Simulation summary

transition-state theory on HSE06-D3(BJ)//r2SCAN+rVV10 predicts that the reaction N-H* + MoO2Cl2 → N-MoO2Cl* + HCl at a full inhibitor layer of butanoic acid (bound by nPrCOOH + NH2* → C4H7O2* + NH3; 4.3 per nm²) on amorphous Si3N4 with 4.3×10¹⁴ cm⁻² NH2 and 4.3×10¹⁴ cm⁻² NH (cell footprint 1.16 nm², gas pressure set to 10 Pa) (remark: not checked against measurements; its edge-sharing tetrahedra may be unusually reactive; one patch of a glass that a learned potential made; the slab has a lower form; with estimated vibrations) has an activation energy for reaction out of the adsorbed state from the Arrhenius equation at 400 °C of 1.56 eV, a log10 of the first-order rate constant for reaction of the adsorbed species, in s⁻¹, at 400 °C of 1.5, a log10 kr (reverse reaction, kr in s⁻¹) at 400 °C of 7.3, an Arrhenius desorption energy E_des of the gaseous product, T = 400 °C of 0.43 eV, a log10(k_des/s⁻¹) of the gaseous product at 400 °C of 12.0 and a log10 of the reaction probability per surface collision at 400 °C of -7.5.
transition-state theory on HSE06-D3(BJ)//r2SCAN+rVV10 predicts that the reaction O-H* + MoCp2H2 → O-MoH(C5H5)2* + H2 (MoCp2H2 = bis(cyclopentadienyl)dihydridomolybdenum) at a full inhibitor layer of bis(dimethylamino)dimethylsilane (bound by SiMe2(NMe2)2 + H* → SiC4H12N* + C2H7N; 2.1 per nm²) on amorphous SiO2 with 4.1 OH per nm² (1.45 nm² cell, gas at 10 Pa) (remark: not checked against measurements; a spectator ligand has slipped on or left its metal; an unconfirmed saddle; one patch of a glass that a learned potential made; the slab has a lower form; with estimated vibrations) has an activation energy for reaction out of the adsorbed state from the Arrhenius equation at 250 °C of 3.19 eV, a log10 of the first-order rate constant for reaction of the adsorbed species, in s⁻¹, at 250 °C of -18.0, a log10 kr (reverse reaction, kr in s⁻¹) at 250 °C of -7.7 and a log10 of the reaction probability per surface collision at 250 °C of -27.6.
transition-state theory on optB88-vdW//r2SCAN+rVV10 predicts that the reaction Mo(CO)6 → Mo(CO)5* + CO* at a full inhibitor layer of hexafluoroacetylacetone (enol) (bound by Hhfac → C5HO2F6* + ½ H2; 2.6 per nm²), less one molecule per cell, on bare molybdenum(110) (cell footprint 1.54 nm², gas pressure set to 10 Pa) (remark: not checked against measurements; from a constrained structure, not a true saddle; the top may be a constrained point on the way into the layer; with estimated vibrations) has an activation energy for reaction out of the adsorbed state from the Arrhenius equation at 250 °C of 0.56 eV, a log10 of the first-order rate constant for reaction of the adsorbed species, in s⁻¹, at 250 °C of 8.1, a log10 kr (reverse reaction, kr in s⁻¹) at 250 °C of -8.6 and a log10 of the reaction probability per surface collision at 250 °C of -0.9.
transition-state theory on optB88-vdW//r2SCAN+rVV10 gives the reaction RuCp2 → C10H9Ru* + H* (by C-H scission; RuCp2 = bis(cyclopentadienyl)ruthenium) at a full inhibitor layer of butylphosphonic acid (bound by BuPO3H2 → PC4H10O3* + ½ H2; 5.7 per nm²), less one molecule per cell, on bare Ru(0001) (1.57 nm² cell, gas at 10 Pa) (remark: not checked against measurements; an unconfirmed saddle; the reference layer relaxed to a lower form; the top may be a constrained point on the way into the layer; with estimated vibrations) an activation energy for reaction out of the adsorbed state from the Arrhenius equation at 250 °C of 1.79 eV, a log10 of the first-order rate constant for reaction of the adsorbed species, in s⁻¹, at 250 °C of -5.2, a log10 kr (reverse reaction, kr in s⁻¹) at 250 °C of 10.4 and a log10 of the reaction probability per surface collision at 250 °C of -16.3.
transition-state theory on optB88-vdW//r2SCAN+rVV10 predicts that the reaction F* + aniline → NHPh* + HF on fluorine-terminated TiN(111) with fluorine on every site that the next nitrogen layer would occupy (cell footprint 0.93 nm², gas pressure set to 10 Pa) (remark: r2SCAN+rVV10 missed its lab check on sticking probabilities) has an activation energy for reaction out of the adsorbed state from the Arrhenius equation at 250 °C of 2.41 eV, a log10 of the first-order rate constant for reaction of the adsorbed species, in s⁻¹, at 250 °C of -11.9, a log10 kr (reverse reaction, kr in s⁻¹) at 250 °C of 1.5 and a log10 of the reaction probability per surface collision at 250 °C of -23.3.
transition-state theory on r2SCAN+rVV10 gives the reaction HfCp(NMe2)3 → C11H22HfN3* + H* (by C-H scission; HfCp(NMe2)3 = (cyclopentadienyl)tris(dimethylamido)hafnium) at a full inhibitor layer of ethanethiol (bound by EtSH → C2H5S* + ½ H2; 6.1 per nm²) on bare tungsten(110) (cell footprint 1.48 nm², gas pressure set to 10 Pa) (remark: not checked against measurements; an unconfirmed saddle; with estimated vibrations) an activation energy for reaction out of the adsorbed state from the Arrhenius equation at 250 °C of 2.53 eV, a log10(A / s⁻¹) for the reaction from the adsorbed state at 250 °C of 8.2, a log10 of the first-order rate constant for reaction of the adsorbed species, in s⁻¹, at 250 °C of -16.2 and a log10 of the reaction probability per surface collision at 250 °C of -31.5.
transition-state theory on r2SCAN+rVV10 gives the reaction O-H* + Ru(EtCp)2 → O-Ru(EtCp)* + EtCpH (Ru(EtCp)2 = bis(ethylcyclopentadienyl)ruthenium) at a full inhibitor layer of acetylacetone (enol) (bound by Hacac + OH* → C5H7O2* + H2O; 3.3 per nm²) on amorphous HfO2 with 6.7 OH per nm² (1.19 nm² cell, gas at 10 Pa) (remark: not checked against measurements; a higher saddle may lie on the way; a surface atom is drawn up, over an unknown barrier; an unconfirmed saddle; crowded by its periodic images; one patch of a glass that a learned potential made; with estimated vibrations) an activation energy for reaction out of the adsorbed state from the Arrhenius equation at 250 °C of 4.45 eV, a log10(A / s⁻¹) for the reaction from the adsorbed state at 250 °C of 12.5 and a log10 of the first-order rate constant for reaction of the adsorbed species, in s⁻¹, at 250 °C of -30.4.
transition-state theory on r2SCAN+rVV10 gives the reaction O-H* + MoCp2H2 → O-MoH2(C5H5)* + CpH (MoCp2H2 = bis(cyclopentadienyl)dihydridomolybdenum) at a full inhibitor layer of acetylacetone (enol) (bound by Hacac + OH* → C5H7O2* + H2O; 3.6 per nm²), less one molecule per cell, on amorphous Al2O3 with 7.2 OH/nm² (cell footprint 1.11 nm², gas pressure set to 10 Pa) (remark: not checked against measurements; an unconfirmed saddle; one patch of a glass that a learned potential made; the slab has a lower form; with estimated vibrations) an activation energy for reaction out of the adsorbed state from the Arrhenius equation at 250 °C of 2.43 eV, a log10(A / s⁻¹) for the reaction from the adsorbed state at 250 °C of 12.3, a log10 of the first-order rate constant for reaction of the adsorbed species, in s⁻¹, at 250 °C of -11.1 and a log10 of the reaction probability per surface collision at 250 °C of -23.5.